Calculated properties

At the r²SCAN level, Se on O's site in monoclinic HfO2 (P21/c) (on the O site with 4 Hf neighbours at a mean 2.20 Å, net spin 0 μB at charge +6 and 1 μB at charge +5, in a metastable form at charge +6) (remark: it has rearranged away from the named sites; one charge is never the lowest (negative U); an unsure charge correction; one charge would lose its carrier to a band; the host also self-traps holes; such energies were too low in their lab check) shows a vertical optical ionization energy, hole to the valence band, initial charge state +6 of 2.65 eV.